1. Nb4InC2Bi (P-6m2): DFT-r2SCAN real permittivity ε′ at 633 nm -1.0, imaginary part of the dielectric function at 633 nm 21
2. orthorhombic La3O2N (Fddd): DFT-r2SCAN real permittivity ε′ at 633 nm -3.1, imaginary part of the dielectric function at 633 nm 0.79
3. L12 In3Th: DFT-r2SCAN real permittivity ε′ at 633 nm -11, imaginary part of the dielectric function at 633 nm 23
4. orthorhombic Al5Ga3Sr2 (Ibam): DFT-r2SCAN real permittivity ε′ at 633 nm 8.2, imaginary part of the dielectric function at 633 nm 32